First-principles data

crystal	symmetry	case	theory	remark	result
ZnCdN<sub>4</sub>F<sub>4</sub>	C2/m	-	r2SCAN+D3(BJ)	doubtful: the result may have an error that comes from the set-up or the analysis	maximum phonon frequency at Γ (simulation cell) 2417 cm-1
KAu<sub>2</sub>PSe<sub>4</sub>	I222	under an applied pressure of 1.5 GPa	GW (G0W0 from r2SCAN)	-	computed VBM–CBM gap 1.83 eV